Computed values

r2SCAN run on Fe2As/ZnO(000-1) interface finished: areal energy density of the interface = 1.26 J/m²
r2SCAN run on Nb2IrPd (P4/mmm) finished: magnitude of the Ir quadrupole coupling constant = 75.9 MHz, highest zero-field quadrupole resonance frequency of the Ir nuclei = 37.9 MHz